{"formula": "monoclinic TiTa2NbS8", "sg": "P2/m, #10", "xc": "r2SCAN+D3(BJ)", "density of states N(E) averaged over approximately EF ± 0.4 eV [states/eV per atom]": 0.471, "GH [GPa]": 34.00, "E_VRH [GPa]": 82.44, "Hill-averaged Poisson ratio": 0.212}
{"formula": "trigonal ScAgS2", "sg": "P3m1, #156", "xc": "GGA-PBEsol", "Debye temperature from elastic constants [K]": 271.6}
{"formula": "tetragonal ordered Pt3Al0.5In0.5", "sg": "P4/mmm, #123", "case": "P4/mmm order with 67% unlike pairs", "xc": "LAK", "density of states N(E) averaged over approximately EF ± 0.4 eV [states/eV per atom]": 0.617}
{"formula": "tetragonal Zr6RuRh", "sg": "I4/mmm, #139", "case": "-3.6% biaxial strain in the (001) plane, other dimensions held", "xc": "GGA-PBEsol", "density of states N(E) averaged over approximately EF ± 0.2 eV [states/eV per atom]": 0.825, "E_strain [meV atom⁻¹]": 51.46, "average in-plane stress (tensile positive) [GPa]": -12.68}
{"formula": "beta-Ga2Se3", "case": "+1.8% shear strain between [100] and [010]", "xc": "GGA-PBEsol", "electron band mass [m_0]": 0.13}
{"formula": "trigonal ZrMo3S7Te", "sg": "P3m1, #156", "xc": "N12", "density of states N(E) averaged over approximately EF ± 0.4 eV [states/eV per atom]": 0.193}
{"formula": "MoIr", "sg": "Pnma", "case": "-3% uniaxial strain along [001]", "xc": "r²SCAN", "length of lattice vector a [Å]": 9.707, "b-axis length [Å]": 4.464, "c-axis lattice parameter [Å]": 5.401, "ρ [g/cm³]": 16.36, "nearest-neighbor distance averaged over all atoms [Å]": 2.687, "shortest center-to-vertex distance in the Ir coordination polyhedron [Å]": 2.674}
{"formula": "rhombohedral MoTi2NbN4", "sg": "R3m, #160", "xc": "r²SCAN", "ρ [g/cm³]": 7.090, "nearest-neighbor distance averaged over all atoms [Å]": 2.131, "length of lattice vector a [Å]": 3.012, "c-axis lattice parameter [Å]": 30.45, "Mo-site bond length averaged over the 6 nearest neighbours [Å]": 2.187}